{"formula": "orthorhombic GaAl3Ag4Zr4", "sg": "#44", "xc": "r2SCAN+SOC", "remark": "doubtful: it includes the strain energy of another functional's geometry", "E_mix (ref. ZrAgAl and ZrAgGa, both P-6m2) [meV/atom]": -0.242}